Simulation summary

[r²SCAN] Fe1 Ir2 Mo1 (P4/mmm, #123): D(E) averaged from about 0.4 eV below to about 0.4 eV above EF = 0.734 states/eV per atom
[TASK] Cu1 Pd1 Se2 Te2 (P2/m, #10), 3/3 SL: D(E) averaged from about 0.4 eV below to about 0.4 eV above EF = 0.510 states/eV per atom
[r²SCAN] Au1 Ba1 Mg2 Zn1 (I4mm, #107): D(E) averaged from about 0.4 eV below to about 0.4 eV above EF = 0.624 states/eV per atom
[LDA] Au1 Cu1 Ni6 (P2/m, #10), 1/1 SL: D(E) averaged from about 0.4 eV below to about 0.4 eV above EF = 1.489 states/eV per atom, spin polarization near the Fermi level = -51.56 %, largest on-site spin moment = 0.526 μ_B
[SCAN] S1 Sb3 Te1 (P2/c, #13), 2/2 SL: D(E) averaged from about 0.4 eV below to about 0.4 eV above EF = 0.398 states/eV per atom
[r²SCAN] AuCuCoSn (Pmmm): D(E) averaged from about 0.4 eV below to about 0.4 eV above EF = 0.569 states/eV per atom
[r²SCAN] SrLaAu4Sn4 (P4/nmm), 2 + 2 superlattice: D(E) averaged from about 0.4 eV below to about 0.4 eV above EF = 0.378 states/eV per atom
[PBEsol] B1 C1 Ru2 Y4 Zn2 (P4/mmm, #123), 1/1 SL: D(E) averaged from about 0.4 eV below to about 0.4 eV above EF = 0.483 states/eV per atom